{"compound": "Cs2VCl5", "space_group": "P4/mmm", "system": "double counting: following, kelvin: 600", "method": "PBEsol+DMFT at 600 K, paramagnetic", "DMFT band gap in the paramagnetic phase [eV]": 0.8, "largest screened local moment along one axis from paramagnetic DMFT [Bohr magnetons]": 2.0, "largest instantaneous local magnetic moment along one axis from DMFT [Bohr magnetons]": 2.25}
{"compound": "LiEuAlF6", "space_group": "P-31c", "method": "DFT (r2SCAN)", "remark": "the magnetic order is undecided", "largest atomic magnetic moment [Bohr magnetons]": 6.78, "magnetisation μ_0M [T]": 0.71, "energy gain of the FM state over the most stable alternative spin configuration [meV per magnetic atom]": 0.0}